First-principles data

GaBNSb(11-20) surface (R3m, No. 160), 5.2 Å film by DFT-PBEsol => work function φ 4.55 eV
NiCo(110) surface (P4/mmm, No. 123), 3.5 Å film by DFT-PBEsol => work function φ 4.92 eV
SnPd2Ge(100) surface (Pmn21, No. 31), 3.6 Å film by DFT-PBEsol => work function φ 4.42 eV
trigonal Te (P3221), (0001) surface, 9.9 Å film by DFT (r2SCAN) => work function φ 4.73 eV; vs experiment: Te (P3121): work function = 4.65 eV (photoelectric)
Ru2PAs(010) surface (Pmn21, No. 31), 5.6 Å film by DFT-PBEsol => work function φ 4.64 eV
PtNiSi2 (Pmn21), (100) surface, 10.5 Å film by DFT-PBE => work function φ 4.84 eV
GeSb2Se4, isolated sheet by DFT (LDA) (remark: doubtful) => work function φ 5.09 eV
B20 NiSi (P213), (001) surface, 4.5 Å film by DFT-PBE => work function φ 4.72 eV; vs experiment: NiSi (Pnma): work function = 4.82 eV
Ni, slab model of the (0001) surface, about 10 Å thick, with Au for the outermost Ni by vdW-DF2 => work function φ 5.05 eV
FeCo, slab model of the (110) surface, about 12 Å thick by DFT-PBE => work function φ 4.93 eV
ZnSnSb2 (I-42d), (110) surface, 6.7 Å film by DFT-PBEsol => work function φ 4.72 eV
HfZrCN (P3m1), (11-20) surface, 8.0 Å film by DFT-PBE => work function φ 3.51 eV
FeB-type TiSi(001) surface (Pnma, No. 62), 10.0 Å film by DFT (r2SCAN) => work function φ 4.12 eV
K(110) surface (Im-3m, No. 229), 14.8 Å film by vdW-DF2 (remark: doubtful: the k-mesh, or the interpolation on it, may be too coarse) => work function φ 1.32 eV; vs experiment: work function = 2.39 eV (single crystal, (110) face)
hcp Rh(10-11) surface, 10.3 Å film by optB88-vdW => work function φ 5.39 eV; vs experiment: Rh (Fm-3m): work function = 4.98 eV (thermionic)
Bi2Sb2SeTe5, Ge-on-Sb substitution (Ge_Sb) in a sheet, 1 in 4 by PBEsol+D3(BJ) => work function φ 5.17 eV
CrSb2 (Pnnm), (010) surface, 6.8 Å film by DFT-PBEsol => work function φ 4.58 eV
InScN2(010) surface (C2/m, No. 12), 8.2 Å film by vdW-DF2 => work function φ 4.38 eV
D022 Al3Zr(100) surface, 4.0 Å film by DFT-PBEsol => work function φ 3.99 eV; vs experiment: Al3Zr (phase not stated): work function = 3.31 eV (1400 K, approximate)
MnP-type CrP(100) surface (Pnma, No. 62), 5.3 Å film by DFT-PBEsol (remark: doubtful) => work function φ 5.06 eV
ZnFe2LiAs2(110) surface (Pmma, No. 51), 7.7 Å film by DFT-PBEsol (remark: doubtful) => work function φ 4.58 eV
L21 SnNi2Mg(110) surface, 6.6 Å film by DFT-PBE => work function φ 4.26 eV
beta-WSi2(11-20) surface, 9.9 Å film by optB88-vdW => work function φ 4.79 eV; vs experiment: WSi2 (I4/mmm): work function = 4.62 eV
LaMg3(110) surface (Fm-3m, No. 225), 10.5 Å film by PBE+D3 => work function φ 3.53 eV